Simulation summary

crystal; system; method; remark; result
amorphous InGaZnO_x (In/Ga/Zn molar ratio 3/1/2); "Ga atom (bonded to 5 O; 3.77 Å from the defect) at interstitial H (charge +1; as a hydroxyl; nearest metals Ga at 2.7 Å, In at 2.8 Å, In at 2.8 Å, In at 2.8 Å and Zn at 2.9 Å)"; r2SCAN; "such values missed their lab check; a learned potential made the glass; includes a lasting rearrangement of the glass; the sign means little, as η is near 1"; "NQCC C_Q for Ga-71 16.8 MHz; EFG tensor asymmetry 0.98"
amorphous InGaO_x (In/Ga = 3/1); "Ga atom (bonded to 4 O; 3.98 Å from the defect) at interstitial H (charge -1; as a hydroxyl; nearest metals In at 2.5 Å, In at 2.7 Å, In at 2.7 Å, In at 2.7 Å and In at 2.8 Å)"; r2SCAN; "not checked against measurements; a learned potential made the glass; it may ionize in a larger cell; metals trap two of the electrons, and in HSE06 such forms are almost never as stable as charge +1; without the cell's charged background, about 0.2 eV higher per unit of positive charge; with the core hole its sign may differ"; "initial-state Ga 1s core-level binding energy shift relative to the Ga average in the defect-free film -0.27 eV; Ga 1s binding energy shift in the initial-state approximation, relative to the same atom without the defect -0.03 eV"
elementary reaction Ta(NH₂)Br₃* + H* → Ta(NH₂)Br₂* + HBr* on ε-TaN(101̄1) with N termination; -; RPBE//rev-vdW-DF2; this method puts whole depositions too far uphill; reaction energy with each species adsorbed separately 1.81 eV
Si(100)-(2×1):F with F–Si–Si–F dimers; N atom (bonded to 2 C and Si, and to Si of the surface) of intact adsorbed SiMe3(NMe2), adsorption density 0.85 nm⁻²; r2SCAN on r2SCAN+rVV10 geometries; -; "Bader atomic charge q(N) in the electronic ground state -1.56 e; N Bader charge (core-hole state, incl. hole charge) -1.36 e; adsorbate Bader electron gain in the core-hole state (overstates charge transfer) 0.20"